Simulation summary

CoSi2(111) without adsorbates, its outer trilayer consisting of one Co plane between two Si planes, surface Co atom (bonded to 7 Si, and to Si of the adsorbate; 0.5 Å below the adsorbate-free surface's top heavy atom) beside reacted SiH2(NEt2)2 (split into C8H21N2Si (on Co and Si) and H (on Co)), at a coverage of 0.91/nm² / r²SCAN ΔSCF on r²SCAN+rVV10 geometries (remark: its lab check passed, but had no case like this; its calibration, in a metal, may not carry over; other products may be lower) / Co 2p3/2 core-level binding energy (CLBE, Fermi-level reference, aligned to one measured peak) 778.87 eV